ZB indium phosphide, interstitial C atom, charge +2, no free-carrier scattering, 1e20 defects/cm³ by r2SCAN + T-matrix and Boltzmann transport (remark: this method missed its lab check on dopants that give free carriers; the defect's scattering is probably a little low) -> lattice thermal conductivity κL at 200 K 19.3 W/(m K), lattice thermal conductivity κL at 400 K 12.0 W/(m K), lattice thermal conductivity κL at 600 K 8.84 W/(m K)
zincite (zinc oxide), interstitial Na atom, charge +1, no free-carrier scattering, 1e20 defects/cm³, averaged over directions by HSE06 (partly with r2SCAN force constants) + T-matrix and Boltzmann transport (remark: the same calculation in r2SCAN missed its lab check on dopants that give free carriers; the defect's scattering is probably a little low) -> lattice thermal conductivity κL at 200 K 59.9 W/(m K), lattice thermal conductivity κL at 400 K 28.8 W/(m K), lattice thermal conductivity κL at 600 K 18.5 W/(m K)